compound; symmetry; case; functional; remark; effective mass of electrons [m0]
HfSiO4 (hafnium silicate); #3; -2.25% uniaxial strain along [010]; r²SCAN; -; 0.61
Cu4InGa3O8; #164; -2% biaxial strain in the (10-10) plane; optB88-vdW; -; 0.53
LaPb2TaO6; #12; -1.2% biaxial strain in the (001) plane; GGA-PBEsol; -; 0.36
YScLa2O6; #164; -; GGA-PBEsol; -; 0.50
HfSnO4; #88; -; GGA-PBEsol; -; 0.37
PbSe (lead selenide); -; 2D form, -2% biaxial strain in its plane; LDA; -; 0.09
W3MoSe8; #187; on the lattice of W3MoS8; LDA; -; 0.33
KLaZr2O6; Amm2; -; GGA-PBEsol; doubtful; 0.72
ilmenite magnesium metastannate; -; -; GGA-PBEsol; -; 0.29
InGa2PAs2; #44; -; LDA; -; 0.03
PbGe2Te3; #164; -; GGA-PBEsol; -; 0.08
RbAgO; #139; -1% biaxial strain in the (100) plane; GGA-PBEsol; -; 0.48
MgB2ZrO6; #148; -1.5% biaxial strain in the (0001) plane; GGA-PBEsol; doubtful; 2.42
Ca3AsPO8; R3m; +2% uniaxial strain along [11-20]; GGA-PBE; -; 0.51
BaHI (barium hydride iodide); #129; +3.38% shear strain between [100] and [001]; GGA-PBE; -; 0.46
SnGeSi2O8; Pmmm; -; SCAN; -; 0.31
Ge3N4; Fd-3m; on the lattice of Si3N4; GLLB-SC; -; 0.38
SnGe2SiO8; #143; at 15 GPa; GGA-PBEsol; -; 0.64
InGaAl2O6; #8; -0.5% uniaxial strain along [100]; GGA-PBE; -; 0.30
MgPbS2; Pmmn; -; GLLB-SC; -; 0.32
V2MnCoBi2; R3m; -; GGA-PBE; doubtful: the gap is so narrow that the bands may be inverted; 0.66
In2GaAlO6; #146; +2% biaxial strain in the (0001) plane; RPBE; -; 0.19
BaSrTi2O6 (BST50); #25; +2.4% uniaxial strain along [001]; LDA; -; 0.69
In2Al8P5Sb5; Cm; +3% uniaxial strain along [010]; r²SCAN; -; 0.43